HSE06 (relaxed in HSE06) gives a-In-Ga-Zn-O (In:Ga:Zn = 2:2:1) containing an Cl_i defect (mean over sites, Fermi level at the conduction band minimum, against ½Cl2) (remark: a learned potential made the glass; not checked against measurements) an E_form, charge state -1 of -0.61 eV. ωB97X-D3(BJ) predicts that gaseous GaHFCl (name: chlorofluorohydridogallium) has a stockholder (Hirshfeld) charge on Ga of 0.58 e, a stockholder (Hirshfeld) charge on H of -0.07 e, a stockholder (Hirshfeld) charge on F of -0.31 e and a stockholder (Hirshfeld) charge on Cl of -0.20 e. r2SCAN gives an O atom (bonded to 2 In, 1 Ga and 1 Zn; 3.85 Å from the defect) at interstitial H (charge -1; as a hydroxyl; nearest metals Ga at 2.4 Å, In at 2.5 Å, Ga at 2.8 Å, Ga at 2.9 Å and In at 3.0 Å) in amorphous phase of In-Ga-Zn-O with 1:2:1 cation stoichiometry (remark: not checked against measurements; a learned potential made the glass; it may ionize in a larger cell; metals trap two of the electrons, and in HSE06 such forms are almost never as stable as charge +1; includes a lasting rearrangement of the glass; without the cell's charged background, about 0.2 eV higher per unit of positive charge; with the core hole its sign may differ) an initial-state ΔBE(O 1s) vs. the O mean in the defect-free film of 0.04 eV and an initial-state O 1s core-level shift (CLS) from the same atom's binding energy in the pristine structure of -0.21 eV. r²SCAN+rVV10 predicts that a free-standing (001) slab of polar orthorhombic (Pca21) HfO2 with 6 cation layers (polar axis c, 1×2 cell, with 2 × (OH⁻ added on the positive face and H⁺ added on the negative face), doped with 1 Al for Hf and 1 interstitial H per 52 Å² cell, dopants in the middle layers) (remark: not checked against measurements; sensitive to the arrangement of H; its sign can depend on which middle layer the dopants took) has a change in E_vac(positive polar face) − E_vac(negative polar face) due to doping of 0.08 eV. r²SCAN+rVV10 predicts that perovskite SrTiO3:Mg,Nb (1 Mg_Ti + 2 Nb_Ti per 8 f.u.) (lowest arrangement found, stress-free, space group P1) (remark: not checked against measurements; its symmetry isn't settled) has a Mg effective coordination number of 6, a largest deviation of Mg from its ideal lattice site of 0.02 angstrom, a mean Nb–X distance (X = bonded atom) of 1.974 angstrom, a smallest nearest-neighbor distance around Nb of 1.926 angstrom, a Nb effective coordination number of 5.9 and a largest deviation of Nb from its ideal lattice site of 0.02 angstrom. r2SCAN gives one excess Sb atom in hydrogenated a-SiN at 20 at.% H (charge -1, Fermi level at mid-gap, mean over cells' lowest sites) (remark: not checked against measurements; the glass is a bond-switching model; the guest binds to a flaw of the glass in some cells) a solution energy with bulk antimony as the reference state of 1.72 eV and a solution energy (atomic Sb reference) of -0.82 eV. r2SCAN gives cubic Si (Fd-3m) (in shear on (111) along [1-10], other stresses relaxed) an effective elastic constant of the slowest sound wave at shear strain γ = 24.5% of 9.1 GPa. rev-vdW-DF2 gives the SiBrI2 adsorbate on (021)-oriented C49 TiSi2 terminated by its Si plane (lattice constants a < c < b) (remark: the surface itself rearranges; an adsorbate has partly split; some starts fell apart, so it may be short-lived) a shortest silicon-silicon bond from adsorbate to surface of 2.34 angstrom, a minimum bond length from adsorbed-species silicon to surface titanium of 2.59 angstrom, a minimum bond length from adsorbed-species iodine to surface titanium of 2.78 angstrom, a minimum bond length from adsorbed-species iodine to surface silicon of 2.63 angstrom, a Br-Si bond length of the adsorbed species of 2.28 angstrom and a maximum Si–I bond distance in the adsorbate of 3.07 angstrom. r²SCAN+rVV10 predicts that the reaction H(g) + Cl* → HCl(g) (abstraction by a radical) at a surface Si atom on Cl-covered Si0.5Ge0.5(001)-2×1, strained to the lattice of Si (−2.0%) (2.36 nm² cell) (remark: one random arrangement of the alloy) has a transition-state interatomic distance of the H–Cl bond made in the reaction of 1.68 angstrom, a d(Si–Cl) at the TS (bond cleaved) of 2.20 angstrom and a lower bound on the magnitude of the imaginary frequency at the transition state of 690 1/cm. B2GP-PLYP-D3(BJ)//ωB97X-D3(BJ) predicts that the gas-phase dissociative ionization e⁻ + Ti(SiMe3)Cl3 → Ti(SiMe3)Cl2⁺ (rearranged) + Cl + 2 e⁻ (remark: not checked against measurements; a ground state's spin is unsure) has an Eth (thermochemical, 0 K) of 11.35 eV. r2SCAN gives a Ge–H defect pair (Ge_Si–H_i) in alpha-quartz SiO2 (charge -1, C1 symmetry, atom: the defect's H, with 1 O as neighbours) (remark: the structure may be metastable in r2SCAN) a H···O distance to the nearest acceptor that the O–H bond points toward of 1.63 angstrom, an O···O distance to the nearest acceptor that the O–H bond points toward of 2.61 angstrom and a ∠O–H···O (nearest acceptor faced by O–H) of 174 °. ωB97X-D3(BJ) gives gaseous GaMe2Et⁻ (doublet, anion of: ethyldimethylgallium) (remark: the ion is at best metastable) a stockholder (Hirshfeld) charge on Ga of 0.03 e, a Hirshfeld fragment charge per coordinated methyl group of -0.34 e, a sum of Hirshfeld atomic charges over the CH2CH3 ligand of -0.35 e, a Hirshfeld atomic spin population of gallium of 0.74, a Hirshfeld spin density on each methyl ligand of 0.09 and a Hirshfeld spin population of the C2H5 ligand of 0.09.